We ran r²SCAN on Ga incorporated on the Ta sublattice in ferroelectric LiTaO3 and found that its Bader charge of the Ga atom (defect charge +2) is 2.04 e.
We ran r²SCAN on Ga incorporated on the Zn sublattice in cubic ordered ZnSe0.25S0.75 (P-43m, no. 215) (alloy with an ordered atomic arrangement) (remark: this charge state isn't settled) and found that its Bader charge of the Ga atom (defect charge +1) is 1.29 e and its Bader charge of the Ga atom (defect charge -1) is 0.57 e.